Calculated properties

When Ta substituting for Zr (site 2 of 2) in HfZr3O8 (space group Pmm2) (1 in 6) is calculated with PBE (remark: doubtful: the moment doesn't fit the electron count, so bands are partly filled on this k-mesh), the calculated largest gap near EF is 3.867 eV and the calculated electronic gap between occupied and empty levels is 0.000 eV.
When the (11-20) surface of Y4AgHg2In (space group R-3m) (7.8 Å film) is calculated with PET-MAD-S 1.6 (machine-learned potential), the surface energy is 1.05 J m⁻².
We ran HSE06@PBE on a two-dimensional structure of BiSbSeTe₂ and found that its calculated band gap Eg is 1.15 eV.
When BrKPTi(11-20) surface (space group R3m) (7.5 Å thick film) is calculated with PBEsol (remark: doubtful: the cells may differ in a second way, such as a distortion that only some of them made, so their differences needn't come from the stated change), the magnetic moment per atom is 0.00 μB per atom.
We ran SevenNet-l3i5 (machine-learned potential) on an arsenic substitutional (As_Si) in elemental silicon-II (1-in-32 replacement) and found that its substitution energy E_sub is 0.24 eV.
We ran PBEsol on rutile tungsten(IV) oxide(100) surface (space group P4₂/mnm) (5.0 Å thick film) and found that its work function φ is 6.04 eV. Experiment gives WO2 (P21/c) a work function of 4.95 eV.
We ran PBE0@PBE on GeTe (space group Cm) (under -1.5% of biaxial strain in the (11-20) plane) and found that its calculated largest gap near EF is 0.952 eV and its calculated electronic gap between occupied and empty levels is 0.952 eV. Experiment gives unstrained GeTe (R3m) an optical gap of 0.5 eV.
When FePtPd2Ni2 (space group C2) is calculated with EAM (force field), the G_VRH is 54.86 GPa, the Hill Young's modulus EH is 149.8 GPa, the Voigt-Reuss-Hill Poisson ratio ν_VRH is 0.365, the polycrystalline longitudinal elastic wave velocity vl is 4.561 km s⁻¹, the isotropic aggregate VS is 2.100 km s⁻¹ and the ΘD (elastic) is 300.1 K.
When the (111) surface of fluorite-type CoSi2 (space group Fm-3m) (12.3 Å film) is calculated with MACE-MPA-0 (machine-learned potential), the surface energy is 1.51 J m⁻².
We ran PBE on a neutral Si vacancy (site 1 of 2) in GeSi2N4 (space group P21/m) (28-atom cell) and found that its mean radial displacement of the defect's first coordination shell (positive outward) is 0.118 Å and its largest displacement of a host atom is 0.204 Å.
When B20 RuGe (space group P213) is calculated with LDA, the volume per atom is 13.8 Å³ per atom.
We ran MACE-MPA-0 (machine-learned potential) on ordered Hf₀.₅Zr₀.₅O₂(010) surface (space group Pmmn) (7.1 Å thick film) and found that its surface energy is 0.88 J m⁻².